DFT results

With r²SCAN+rVV10, we obtain for monoclinic CsYSnTe$_3$ (space group P2$_1$/m, no. 11) a number of 5s electrons per tellurium atom in filled states of 1.8, a mean energy of the filled tellurium 5s states measured from the valence band edge of -10.66 eV, a number of 5p electrons per tellurium atom in filled states of 4.6 and a mean energy of the filled tellurium 5p states measured from the valence band edge of -2.03 eV.
With DFT (r2SCAN), we obtain for orthorhombic SrPdZn$_2$In (space group Imm2, no. 44) an average volume per atom of 21.8 Å³/atom.
With DFT (r2SCAN), we obtain for monoclinic Cs$_2$EuF$_5$ (space group C2/m, no. 12) a Bader partial charge averaged over Cs sites of 0.92 e, a Bader partial charge averaged over Eu sites of 2.26 e and a Bader partial charge averaged over F sites of -0.82 e.
Calculations on orthorhombic BaMgSnAs$_2$ (space group Cmc2$_1$, no. 36) with r²SCAN+rVV10 yield a linear pressure coefficient of E$_g$ of -2.3 meV/GPa, a computed slope of E$_g$ versus the natural logarithm of volume of 0.09 eV, a computed V(∂E$_g$^dir/∂V) of -1.27 eV and a bulk modulus −V(∂P/∂V) of 37.9 GPa.
Calculations on ScPd2Zn10 (space group Fmmm) with DFT (r2SCAN) yield a real part of the dielectric function at 633 nm of -8.3 and an imaginary part of the relative permittivity at 633 nm of 14.
Calculations on triclinic C$_{28}$H$_{22}$Ag$_2$Cl$_2$O$_8$ (space group P$\bar{1}$, no. 2) with hybrid DFT (HSE06) yield a computed minimum direct band gap of 2.62 eV and a computed E$_g$ (with SOC) of 2.62 eV.
With r²SCAN+rVV10, we obtain for monoclinic LaRhBi$_2$ (space group C2/c, no. 15) a Bader partial charge averaged over La sites of 1.49 e, a Bader partial charge averaged over Rh sites of -0.87 e and a Bader partial charge averaged over Bi sites of -0.31 e.
With DFT (r2SCAN), we obtain for Y2AuO2 (space group I4/mmm) a bare conduction-electron plasma energy E$_p$ of 4.18 eV, a smallest eigenvalue of the unscreened plasma frequency tensor of 0.47 eV, a lowest bulk plasmon energy of 2.16 eV, a width Δ(ħω) of the transparency band above the plasmon of 0.22 eV, a percentage of solar radiation absorbed by an opaque slab of 54 % and a daylight transmission at 10 nm thickness of 88 %.
With r²SCAN+U+rVV10, we obtain for monoclinic CrSiF$_6$·4H$_2$O (space group P2$_1$/c, no. 14) a shear modulus of 14.7 GPa, an E of 37.7 GPa, a Poisson ratio of 0.28, a density of 2.50 g/cm^3, a bulk modulus −V(∂P/∂V) of 25.8 GPa and a universal anisotropy index (5G_V/G$_R$ + K$_V$/K$_R$ − 6) of 2.7.
With DFT (r2SCAN), we obtain for Zr2Ru (space group I4/mmm) a reflectance at 450 nm of 59 %, a reflectance at 550 nm of 55 %, a reflectance at 633 nm of 53 % and a reflectance at 650 nm of 52 %.
With r²SCAN+rVV10, we obtain for monoclinic Rb$_2$HgCl$_4$ (space group P2$_1$/m, no. 11) a m$_e$* (DOS) of 0.67 m₀, a conduction-band effective DOS at 300 K of 1.4e+19 cm⁻³, an energy offset of the second conduction band from the first of 0.61 eV, a hole effective mass of 1.6 m₀, a m$_{dh}$* of 6.6 m₀ and a valence band effective density of states N$_v$ at 300 K of 4.3e+20 cm⁻³.
With DFT (r2SCAN), we obtain for CeCu₄Al₈ (space group I4/mmm, tetragonal) a Ce-5d N(E$_F$) per eV per Ce atom of 0.45, a Ce-4f N(E$_F$) per eV per Ce atom of 0.83, a Cu-3d N(E$_F$) per eV per Cu atom of 0.068 and an Al-3p N(E$_F$) per eV per Al atom of 0.16.
With r²SCAN shifted to the HSE06 gap, we obtain for tetragonal Li$_2$BeGeO$_4$ (space group I$\bar{4}$, no. 82) a n$_∞$ of 1.68, a high-frequency dielectric constant ε$_∞$ of 2.83, a RI at 589 nm of 1.70, an optical anisotropy Δn in the long-wavelength limit of 0.017, a Δn at 589 nm of 0.018 and an Abbe number (ν$_d$) of 62.
Calculations on tetragonal K$_2$MgSnO$_4$ (space group I$\bar{4}$, no. 82) with hybrid DFT (HSE06) yield a computed electronic band gap of 4.42 eV.
With DFT (r2SCAN), we obtain for monoclinic Np$_2$Tc$_3$Si$_4$ (space group P2$_1$/c, no. 14) a density of states at the Fermi level with spin-orbit coupling of 0.62 per eV per atom.
With DFT (r2SCAN), we obtain for orthorhombic BaMgGa$_2$ (space group Pnma, no. 62) a Ba-5d N(E$_F$) per eV per Ba atom of 0.61, a Ga-4s N(E$_F$) per eV per Ga atom of 0.024 and a Ga-4p N(E$_F$) per eV per Ga atom of 0.69.
Calculations on Rb2AgVTe4 (space group Fddd) with r²SCAN+rVV10 yield an EFG V$_{zz}$ (V) of 1.38 ×10²¹ V/m², an EFG asymmetry (V) of 0.66, a modulus of the vanadium nuclear quadrupole coupling e²Qq/h of 1.73 MHz, a highest nuclear quadrupole resonance frequency of vanadium of 0.354 MHz, an EFG V$_{zz}$ (Te) of -12.6 ×10²¹ V/m² and an EFG asymmetry (Te) of 0.65.
With r²SCAN+U, we obtain for tetragonal KBaNpO$_4$ (space group I4mm, no. 107) a hull distance of 0.0 meV atom⁻¹ and a density of 6.20 g/cm^3.
With DFT (r2SCAN), we obtain for Ag2AuZnGa (space group P21/m) a NN Au–Ga separation of 2.74 angstrom, a NN Zn–Ga separation of 2.76 angstrom and a shortest Ag–Ag distance of 2.79 angstrom.
With r²SCAN+rVV10, we obtain for monoclinic Ag$_4$SbTe$_2$ (space group C2, no. 5) a DOS at the Fermi level of 0.28 per eV per atom.
With r²SCAN+rVV10, we obtain for triclinic (C$_6$H$_{10}$N$_2$)Cl$_2$ (space group P$\bar{1}$, no. 2) a number of 2p electrons per carbon atom in filled states of 2.8, a mean energy of the filled carbon 2p states measured from the valence band edge of -4.55 eV, a number of 1s electrons per hydrogen atom in filled states of 0.6, a mean energy of the filled hydrogen 1s states measured from the valence band edge of -6.46 eV, a number of 2p electrons per nitrogen atom in filled states of 3.9 and a mean energy of the filled nitrogen 2p states measured from the valence band edge of -7.60 eV.
Calculations on iridium(III) iodide (space group No. 12) with r²SCAN+rVV10 yield a conduction-band effective mass of 1.70 m₀.
With r²SCAN+rVV10, we obtain for CsCeHgBr₆ (space group P312, trigonal) a formation energy per atom of -1.55 eV/atom.
Calculations on C19H16AuClN2 (space group Cc) with r²SCAN+rVV10 shifted to the HSE06 gap yield a 589 nm refractive index for polarization 4° off the c-axis of 1.82, a refractive index for 589 nm light polarised parallel to the b-axis of 1.85 and an index of refraction at 589 nm approximately perpendicular to the bc-plane of 2.13.